Computed values

Cu in Fm-3m, interstitial F, in the lowest form on its migration path / RPBE (remark: the same calculation in PBEsol missed its lab check) / defect relaxation volume 18.5 Å3
HfSiO4 in I41/amd, N on O's site, in its lowest form at each charge / DD-r²SCAN (remark: not checked against measurements) / defect relaxation volume in charge state -1 at EF = E_VBM 3.2 Å3 / V_rel (q = -1, EF = CBM) -0.7 Å3 / dE_f/dε_∥ ((001) biaxial strain, tension positive, charge state -1, EF = E_VBM) -48 meV/% / rate of change of the formation energy with uniaxial-stress tensile strain along [100], q = -1, Fermi energy at the valence band edge, lowest value over orientations -24 meV/% / formation energy change per unit tensile strain under [100] uniaxial stress, highest value over orientations, q = -1, EF at the valence band maximum -21 meV/%
β-silicon nitride, Re substituting for Si (Re_Si), lowest-energy configuration for each charge state / DFT-HSE06 (remark: not checked against measurements) / Ω_rel at q = 0 7.7 Å3
Nb in Im-3m, P on Nb's site / DFT-r2SCAN / ΔV_rel, 216-site supercell -7.7 Å3 / nearest defect atom–Nb distance 2.82 Å / Bader charge on the P point-defect atom -1.41 e
zirconium trialuminide (Al₃Zr) in I4/mmm, Si substituting for Al (Si_Al), Wyckoff position 4e (Al), D0_23 phase / DFT-r2SCAN / ΔV_rel, 200-site supercell -3.2 Å3 / nearest defect atom–Zr distance 2.76 Å / displacement of the Si defect atom from its site center 0.19 Å / Bader charge on the Si point-defect atom -1.42 e
3C-silicon carbide in F-43m, Cu substituting for Si (Cu_Si), lowest-energy configuration for each charge state / DFT-r2SCAN (remark: the spin is unsure; not checked against measurements) / defect relaxation volume in charge state +1 at EF = E_VBM 2.7 Å3 / V_rel (q = +1, EF = CBM) 2.2 Å3 / dE_f/dε_∥ ((001) biaxial strain, tension positive, charge state +1, EF = E_VBM) -51 meV/% / rate of change of the formation energy with uniaxial-stress tensile strain along [110], q = +1, Fermi energy at the valence band edge, lowest value over orientations -49 meV/% / formation energy change per unit tensile strain under [110] uniaxial stress, highest value over orientations, q = +1, EF at the valence band maximum -5 meV/%
diamond cubic Si in Fd-3m, As on Si's site next to a vacancy of Si, in the lowest form on its migration path / DFT-HSE06 (remark: the same calculation in r2SCAN missed its lab check) / defect relaxation volume in charge state -1 at EF = E_VBM -13.4 Å3 / V_rel (q = -1, EF = CBM) -10.5 Å3
α-quartz silica, Au interstitial (Auᵢ), lowest-energy configuration for each charge state / DFT-r2SCAN (remark: not checked against measurements) / defect relaxation volume in charge state +1 at EF = E_VBM 21.4 Å3 / V_rel (q = +1, EF = CBM) 36.3 Å3 / dE_f/dε_∥ ((001) biaxial strain, tension positive, charge state +1, EF = E_VBM) -100 meV/% / rate of change of the formation energy with uniaxial-stress tensile strain along [100], q = +1, Fermi energy at the valence band edge, lowest value over orientations -52 meV/% / formation energy change per unit tensile strain under [100] uniaxial stress, highest value over orientations, q = +1, EF at the valence band maximum -21 meV/%